At the HSE06 on r²SCAN geometries level, an O atom (bonded to 1 Ga and 3 Zn at 1.90 to 2.13 Å) in amorphous In-Ga-Zn oxide (In:Ga:Zn = 2:1:2) (defect-free, quenched sample 3) (remark: such values missed their lab check; a learned potential made the glass) shows a ¹⁷O NMR quadrupolar coupling parameter C_Q of 1.95 MHz.

At the HSE06 on r²SCAN geometries level, an O atom (bonded to 1 In, 1 Ga and 1 Zn; 2.83 Å from the defect) at interstitial H (charge -1; as a hydroxyl; nearest metals Zn at 2.3 Å, Zn at 2.4 Å, Ga at 2.5 Å, Ga at 2.6 Å and In at 2.6 Å) in amorphous In-Ga-Zn oxide (In:Ga:Zn = 3:1:1) (remark: such values missed their lab check; a learned potential made the glass; it may ionize in a larger cell; metals trap two of the electrons, and in HSE06 such forms are almost never as stable as charge +1) shows a ¹⁷O NMR quadrupolar coupling parameter C_Q of 4.78 MHz.

At the LAK on r²SCAN geometries level, an O atom (bonded to 1 In and 2 Ga; 3.04 Å from the defect) at an O vacancy holding one H (charge +1; as H on metal; the missing O was bonded to 1 In, 1 Ga and 1 Zn; nearest metals In at 1.7 Å, Ga at 2.1 Å, Zn at 2.2 Å, Zn at 2.8 Å and Ga at 3.0 Å) in amorphous InGaZnO4 cooled from the melt at 3 K/ps (remark: such values missed their lab check; a learned potential made the glass) shows a ¹⁷O NMR quadrupolar coupling parameter C_Q of 4.31 MHz.

At the r²SCAN with semicore states level, an O atom (bonded to 3 In at 2.00 to 2.11 Å) in amorphous phase of In-Ga-Zn-O with 4:1:1 cation stoichiometry (quenched, defect-free, sample ID 2) (remark: such values missed their lab check; a learned potential made the glass) shows a ¹⁷O NMR quadrupolar coupling parameter C_Q of 5.19 MHz.

At the r2SCAN level, an O atom (bonded to 2 In and 1 Ga at 1.91 to 2.19 Å) in amorphous indium gallium oxide with an atomic In:Ga ratio of 1:5 (quenched, defect-free, sample ID 1) (remark: such values missed their lab check; a learned potential made the glass; the sign means little, as η is near 1) shows a ¹⁷O NMR quadrupolar coupling parameter C_Q of -3.89 MHz and a ηQ of 0.93.

According to r²SCAN with semicore states, an O atom (bonded to 1 In, 1 Ga and 1 Zn at 1.89 to 2.20 Å) in amorphous phase of In-Ga-Zn-O with 2:2:1 cation stoichiometry (quenched, defect-free, sample ID 2) (remark: such values missed their lab check; a learned potential made the glass) has a ¹⁷O NMR quadrupolar coupling parameter C_Q of 3.81 MHz.

According to HSE06 on r²SCAN geometries, an O atom (bonded to 2 Ga and 1 Zn; 3.80 Å from the defect) at interstitial H (charge -1; as H on metal; nearest metals Ga at 1.5 Å, Ga at 2.7 Å, In at 2.8 Å, Ga at 3.0 Å and Ga at 3.0 Å) in amorphous phase of In-Ga-Zn-O with 1:2:1 cation stoichiometry (remark: such values missed their lab check; a learned potential made the glass; usually not the lowest form at this charge; includes a lasting rearrangement of the glass) has a ¹⁷O NMR quadrupolar coupling parameter C_Q of 5.81 MHz.

According to HSE06 on r²SCAN geometries, an O atom (bonded to 1 Ga and 2 Zn; 3.11 Å from the defect) at an O vacancy holding one H (charge -1; as H on metal; the missing O was bonded to 2 Ga and 2 Zn; nearest metals Ga at 1.8 Å, Zn at 2.6 Å, Zn at 2.8 Å, Zn at 3.3 Å and Zn at 3.4 Å) in amorphous gallium zinc oxide with an atomic Ga:Zn ratio of 1:2 (remark: such values missed their lab check; a learned potential made the glass; metals trap two of the electrons, and in HSE06 such forms are almost never as stable as charge +1; includes a lasting rearrangement of the glass) has a ¹⁷O NMR quadrupolar coupling parameter C_Q of 4.93 MHz.

According to r2SCAN, an O atom (bonded to 4 In at 2.15 to 2.32 Å) in amorphous phase of In-Ga-Zn-O with 10:1:1 cation stoichiometry (quenched, defect-free, sample ID 4) (remark: such values missed their lab check; a learned potential made the glass) has a ¹⁷O NMR quadrupolar coupling parameter C_Q of 4.63 MHz and a ηQ of 0.13.

At the r2SCAN level, an O atom (bonded to 3 Ga; 2.69 Å from the defect) at an O vacancy (charge +2; the missing O was bonded to 4 Ga; nearest metals Ga at 2.1 Å, Ga at 2.2 Å, Ga at 2.3 Å, Ga at 2.4 Å and Ga at 3.3 Å) in Ga2O3 in the amorphous phase (remark: such values missed their lab check; a learned potential made the glass) shows a ¹⁷O NMR quadrupolar coupling parameter C_Q of 6.48 MHz and a ηQ of 0.07.

At the HSE06 on r²SCAN geometries level, an O atom (bonded to 3 In; to 4 In without the defect; 2.81 Å from the defect) at an O vacancy holding one H (charge -1; as H on metal; the missing O was bonded to 1 In and 2 Ga; nearest metals Ga at 1.8 Å, In at 2.0 Å, Ga at 2.7 Å, Ga at 3.0 Å and Ga at 3.5 Å) in amorphous indium gallium oxide with an atomic In:Ga ratio of 3:1 (remark: such values missed their lab check; a learned potential made the glass; it may ionize in a larger cell; metals trap two of the electrons, and in HSE06 such forms are almost never as stable as charge +1) shows a ¹⁷O NMR quadrupolar coupling parameter C_Q of 3.46 MHz.

At the HSE06 on r²SCAN geometries level, an O atom (of a hydroxyl; neighbours In at 2.14 Å (which has 5 O), In at 2.25 Å (6 O); H at 0.989 Å; 0.99 Å from the defect) at interstitial H (charge +1; as a hydroxyl; nearest metals In at 2.7 Å, In at 2.7 Å, In at 2.8 Å, In at 3.1 Å and In at 3.3 Å) in amorphous In2O3 (remark: such values missed their lab check; a learned potential made the glass; includes a lasting rearrangement of the glass) shows a ¹⁷O NMR quadrupolar coupling parameter C_Q of -5.13 MHz and a ηQ of 0.70.

At the r2SCAN level, an O atom (bonded to 2 In, 1 Ga and 1 Zn; 3.52 Å from the defect) at an O vacancy holding one H (charge +1; as H on metal; the missing O was bonded to 3 In and 1 Zn; nearest metals Zn at 1.9 Å, In at 2.1 Å, In at 2.5 Å, In at 2.6 Å and Zn at 3.5 Å) in amorphous phase of In-Ga-Zn-O with 2:1:1 cation stoichiometry (remark: such values missed their lab check; a learned potential made the glass) shows a ¹⁷O NMR quadrupolar coupling parameter C_Q of 2.40 MHz and a ηQ of 0.64.

According to r2SCAN, an O atom (bonded to 1 In, 1 Ga and 1 Zn at 1.82 to 2.08 Å) in amorphous phase of In-Ga-Zn-O with 3:2:1 cation stoichiometry (quenched, defect-free, sample ID 1) (remark: such values missed their lab check; a learned potential made the glass) has a ¹⁷O NMR quadrupolar coupling parameter C_Q of 5.81 MHz and a ηQ of 0.22.

At the LAK on r²SCAN geometries level, an O atom (of a hydroxyl; neighbours In at 2.21 Å (which has 5 O), In at 2.26 Å (6 O), In at 2.37 Å (6 O); H at 0.966 Å; 0.97 Å from the defect) at interstitial H (charge +1; as a hydroxyl; nearest metals Ga at 2.7 Å, In at 2.8 Å, In at 2.8 Å, In at 2.8 Å and Zn at 2.9 Å) in amorphous In-Ga-Zn oxide (In:Ga:Zn = 3:1:2) (remark: such values missed their lab check; a learned potential made the glass; includes a lasting rearrangement of the glass) shows a ¹⁷O NMR quadrupolar coupling parameter C_Q of -7.15 MHz and a ηQ of 0.16.

At the r2SCAN level, an O atom (bonded to 1 Ga and 3 Zn; 3.02 Å from the defect) at an O vacancy (charge 0; the missing O was bonded to 4 Zn; nearest metals Zn at 1.6 Å, Zn at 1.7 Å, Zn at 1.8 Å, Zn at 1.9 Å and Zn at 2.7 Å) in amorphous phase of In-Ga-Zn-O with 1:3:6 cation stoichiometry (remark: such values missed their lab check; a learned potential made the glass) shows a ¹⁷O NMR quadrupolar coupling parameter C_Q of 2.77 MHz and a ηQ of 0.37.

At the LAK on r²SCAN geometries level, an O atom (bonded to 2 In and 2 Zn; 2.86 Å from the defect) at an O vacancy holding one H (charge -1; as H on metal; the missing O was bonded to 1 In, 1 Ga and 1 Zn; nearest metals Zn at 1.8 Å, In at 2.3 Å, Ga at 2.8 Å, Zn at 3.2 Å and Ga at 3.5 Å) in amorphous phase of In-Ga-Zn-O with 1:3:2 cation stoichiometry (remark: such values missed their lab check; a learned potential made the glass; metals trap two of the electrons, and in HSE06 such forms are almost never as stable as charge +1; includes a lasting rearrangement of the glass) shows a ¹⁷O NMR quadrupolar coupling parameter C_Q of 3.15 MHz.

At the HSE06 on r²SCAN geometries level, an O atom (bonded to 2 In and 2 Ga; to 1 In and 2 Ga without the defect; 2.60 Å from the defect) at interstitial H (charge +1; as a hydroxyl; nearest metals In at 2.6 Å, Ga at 2.8 Å, In at 2.8 Å, Ga at 3.0 Å and Ga at 3.0 Å) in amorphous In-Ga oxide (In:Ga = 1:1) (remark: such values missed their lab check; a learned potential made the glass) shows a ¹⁷O NMR quadrupolar coupling parameter C_Q of 4.12 MHz.

At the r2SCAN level, an O atom (bonded to 2 In and 2 Zn; 3.76 Å from the defect) at interstitial H (charge +1; as a hydroxyl; nearest metals Zn at 2.6 Å, In at 2.7 Å, In at 2.7 Å, In at 2.9 Å and Zn at 2.9 Å) in amorphous phase of In-Ga-Zn-O with 5:1:6 cation stoichiometry (remark: such values missed their lab check; a learned potential made the glass) shows a ¹⁷O NMR quadrupolar coupling parameter C_Q of 2.63 MHz and a ηQ of 0.81.

At the HSE06 on r²SCAN geometries level, an O atom (bonded to 1 Ga and 2 Zn; 2.88 Å from the defect) at an O vacancy holding one H (charge +1; as H on metal; the missing O was bonded to 1 In, 1 Ga and 2 Zn; nearest metals Zn at 1.9 Å, Ga at 1.9 Å, In at 2.2 Å, Zn at 2.4 Å and In at 3.4 Å) in amorphous phase of In-Ga-Zn-O with 1:1:2 cation stoichiometry (remark: such values missed their lab check; a learned potential made the glass) shows a ¹⁷O NMR quadrupolar coupling parameter C_Q of 4.85 MHz.